r2SCAN+rVV10 predicts that a free-standing (101) slab of nonpolar orthorhombic (Pbcn) Hf₀.₅Zr₀.₅O₂ with 5 cation layers (indices in the a, b, c = 4.9, 5.7, 5.2 Å setting, Hf/Zr alternating plane by plane, adsorbate-free) (remark: not checked against measurements; it may have no barrier to the lower form; only metastable) has a magnitude of the cation off-centring relative to the anions, parallel to the surface, at the centre of the film of 0.140 angstrom and a magnitude of the out-of-plane cation–anion polar displacement at the film center of 0.004 angstrom.